[AM05] CuAu-type In0.5Ga0.5As, +3% uniaxial strain along [110] (remark: without LO-TO splitting): highest zone-center phonon frequency = 234 cm⁻¹
[r2SCAN] K1 Nb2 O6 Y1 (P4/mmm): density of states within about 0.2 eV of the Fermi level = 0.303 states/eV per atom